Computed values

At the rev-vdW-DF2 level, the reaction N2H4* → 2 NH2* on Mo(110) precovered with 1.7 PhEt per nm² (1.75 nm² cell, PhEt: ethylbenzene) (remark: not checked against measurements; the search may have missed a lower arrangement of the layer) shows a reaction energy (each species adsorbed separately) of -2.83 eV.
At the r2SCAN level, Pt on Si's site in zinc-blende SiGe (F-43m) (an ordered alloy, net spin 1 μB at charge -1 and 0 μB at charge -2) (remark: the same atoms are lower as another defect; the spin is unsure; one charge would lose its carrier to a band; the carrier changes its orbital on the way; from an extrapolated curve; such barriers missed their lab check, and real ones can be far lower) shows a classical capture barrier from the configuration-coordinate curves (electron capture at charge -1) of 0.13 eV and a classical capture barrier from the configuration-coordinate curves (hole capture at charge -2) of 1.55 eV.